| Compound | Symmetry | Case | Functional | Percentage ratio of third-order to harmonic forces under classical thermal sampling | 4ph percentage of the scattering rate of heat-carrying modes | Percentage contribution of tunneling to thermal conductivity |
|---|---|---|---|---|---|---|
| rhombohedral Mn₃TeO₆ | R3̄, no. 148 | at a temperature of 300 K | r2SCAN+U | 15 | 8 | 13 |
| trigonal Mg₅SrP₄ | P3̄m1, no. 164 | at a temperature of 300 K | r²SCAN | 19 | 13 | 11 |
| orthorhombic Mo₂Y₅O₁₂ | Pmn2₁, no. 31 | at a temperature of 300 K | r2SCAN+U | 16 | 7 | 15 |
| trigonal Ba₃Sb₂ | P3̄m1, no. 164 | at a temperature of 300 K | r2SCAN+rVV10 | 20 | 11 | 7 |
| trigonal NiSbAsO₆ | P3̄1c, no. 163 | at a temperature of 300 K | r2SCAN+U | 11 | 5 | 2 |
| tetragonal RhNiTeO₆ | P4₂nm, no. 102 | at a temperature of 600 K | r2SCAN+U | 19 | 6 | 4 |
| ZnSc2S4 | Fd-3m | at 600 K | r²SCAN | 26 | 11 | 9 |
| alpha-Nb₂C | Pnma, no. 62 | at a temperature of 300 K | r²SCAN | 12 | 8 | 0.00 |